crystal & symmetry & case & functional & remark & result \\
\hline
CdHg4S5(010) slab & Cm & d_slab = 8.3 Å & PET-MAD-S 1.6 (machine-learned potential) & - & surface energy γ 0.26 J/m2 \\
CoNi3Al3(100) slab & Imm2 & d_slab = 5.3 Å & r2SCAN meta-GGA & - & magnetization M 0.30 μB per atom \\
LaPdGe2Si & I4mm & - & DFT (PBEsol) & without LO-TO splitting & top zone-centre optical mode 347 cm⁻¹ \\
RhNi3Ge4 & Pm & neutral Ni vacancy (site 1 of 3), 32-atom cell & vdW-DF2 & - & average DOS within approximately ±0.4 eV of the Fermi level 0.364 states/eV per atom \\
Mn3TeO8 & C2/m & neutral missing O atom (site 2 of 3), 36 atoms per supercell, pure elements as reference & r2SCAN meta-GGA & not the ground state & formation energy E_f 2.96 eV \\
Mg2YPd(001) slab & Cmcm & d_slab = 4.1 Å & HSE06 hybrid DFT & doubtful: it includes the strain energy of another functional's geometry & surface energy γ 1.03 J/m2 \\
MnAg4Au4Cu2 & Cm & - & DFT (PBEsol) & - & average DOS within approximately ±0.4 eV of the Fermi level 0.318 states/eV per atom; spin polarization P close to the Fermi level -11.82 %; largest local spin magnetic moment μ_spin 4.041 Bohr magnetons; mixing energy relative to MnAu8Cu2 and MnAg8Cu2 in the C2/m structure -31.62 meV/atom \\
NbNi2Sn(110) slab & Fm-3m & d_slab = 6.5 Å & r2SCAN+rVV10 & - & workfunction 4.77 eV \\